crystal & theory & remark & result \\
\hline
gas-phase reaction SiMe3(NHSiMe3) + HF → SiMe2F(NHSiMe3) + CH4 & ωB97M-V//PBE0-D3(BJ) & - & reaction enthalpy at 298 K -161.5 kJ mol⁻¹; Gibbs energy change on reaction at 298 K and 1 bar -162 kJ mol⁻¹; Gibbs energy change on reaction at 500 K and 1 bar -162 kJ mol⁻¹; Gibbs energy change on reaction at 700 K and 1 bar -160 kJ mol⁻¹ \\
the gas-phase reaction BH2N(CH3)2 → BH2N(CH2)(CH3) + H & optB88-vdW//PBE0-D3(BJ) & not checked against measurements & reaction enthalpy at 298 K 379.2 kJ mol⁻¹ \\